Simulation summary

r2SCAN+rVV10 gives the band of the bend of SiH bonded to three Si (2 modes per cell) at the reacting site before the step H* + H* → H2(g) (at neighbouring atoms of two dimers in one row (Si-H and Sn-H)) on Si(001)(2×1)-H (simulation cell of 2.4 nm²) an intensity-weighted mean harmonic frequency of 617 1/cm and a ν̃_harm with H replaced by ²H of 457 1/cm.